formula  space group  method  result
LaYIr₄Si₄  P4/mmm  r²SCAN  E_form -1.1 eV atom⁻¹
ZnNi4O5  C2/m  r2SCAN+U  m_e* at 16° from the (100) plane normal 0.31 m_0; m_e* along b 0.31 m_0; m_e* (16° from [001]) 0.31 m_0
Ca₃Mg₃Zn₂  P6̄2m  r²SCAN  lightness (L*) 90; a* value 1; b* (CIELAB color) 5; C* value in CIELAB color space 5
Ba₂Au₄BiSb₃  P4̄m2  r2SCAN+rVV10  mean imaginary part of the interband dielectric function from 800 to 2500 nm 19
Ho₆FeSb₂  P6̄2m  r2SCAN+rVV10  spectral reflectance R(λ) at 450 nm 36 %; spectral reflectance R(λ) at 550 nm 40 %; spectral reflectance R(λ) at 633 nm 44 %; spectral reflectance R(λ) at 650 nm 44 %
W₂MoSe₄S₂  P3m1  HSE06  theoretical E_g^dir 1.16 eV; theoretical band gap with SOC 0.85 eV; theoretical E_g^dir (with SOC) 0.85 eV
Tl3Ce2CrSe6  C2/m  r2SCAN+rVV10  theoretical band gap 0.0 eV
K₂LiRh₃F₁₂  R3̄m  r2SCAN with spin–orbit coupling  SOC-corrected r2SCAN band gap 1.65 eV
BaPdAgGe₂  I4̄m2  r²SCAN  elastic modulus c11 125 GPa; elastic modulus c12 38.2 GPa; elastic modulus c13 59.6 GPa; elastic modulus c33 95.2 GPa; elastic modulus c44 37.8 GPa; elastic modulus c66 25.7 GPa
Ti₅MoGa₂  P4̄m2  r²SCAN  magnetisation μ_0M 0.20 T; Fermi-level spin polarization 18 %
CsNpF5  C2/c  r2SCAN+U  E_form -3.7 eV atom⁻¹
Sr₂Rh₄BiAs₃  P4̄m2  r²SCAN  magnetisation μ_0M 0.035 T; Fermi-level spin polarization 17 %
Zr₃Cu₄Ga₄  Immm  r²SCAN  spectral reflectance R(λ) at 450 nm 46 %; spectral reflectance R(λ) at 550 nm 52 %; spectral reflectance R(λ) at 633 nm 52 %; spectral reflectance R(λ) at 650 nm 53 %
YRhGa5  P4/mmm  r²SCAN  lightness (L*) 81; a* value 0.00; b* (CIELAB color) 2; C* value in CIELAB color space 2
CaMgSnO₄  Imma  r²SCAN  shortest Sn–O bond length 2.04 Å; shortest Mg–O bond length 2.13 Å; shortest Ca–O bond length 2.19 Å
MgZrSb₂  P3̄m1  r2SCAN+rVV10  DOS at E_F 0.32 per eV per atom
CaVMnP₂  I4̄m2  r2SCAN with spin–orbit coupling  magnetocrystalline anisotropy energy per unit volume 0.44 MJ/m³; MCA energy 0.12 meV per magnetic atom; anisotropy field B_a 4.3 T; magnetic hardness parameter 2.90; theoretical limit of the magnetic energy product (BH)_max 13 kJ/m³; spin magnetization 0.26 T
RhTe₆I₃  R3̄c  r2SCAN+rVV10  Rh 4d electron count per atom (filled states) 8.3; band center ε_4d − E_VBM of occupied Rh states -2.32 eV; Te 5s electron count per atom (filled states) 1.9; band center ε_5s − E_VBM of occupied Te states -11.01 eV; Te 5p electron count per atom (filled states) 3.9; band center ε_5p − E_VBM of occupied Te states -2.89 eV
CaPt₂Zn₃  Cmcm  r²SCAN  ε″ (interband, 3 eV) 9.6; ε″ (interband, 5 eV) 6.6
RaRu₂O₆  P3̄1m  HSE06  theoretical band gap 2.2 eV
Y₂ScGa₂  P4/mbm  r²SCAN  Re ε_r at 633 nm wavelength -5.3; imaginary dielectric function ε_2(633 nm) 11
La11Cu4Al9  Cmmm  r²SCAN  free-carrier plasma frequency 2.24 eV; v_F,rms 2.88 ×10⁵ m/s; product of electrical resistivity ρ and carrier mean free path λ 30.8 ×10⁻¹⁶ Ω m²; min. plasma freq. 1.63 eV; ω_p,max 3.07 eV; ρλ product along the best axis 16.7 ×10⁻¹⁶ Ω m²
Mg₅Au₄Al  P4/mmm  r²SCAN  DOS at E_F 0.30 per eV per atom
Ag2Zn3F8  C2/m  HSE06  theoretical band gap 3.6 eV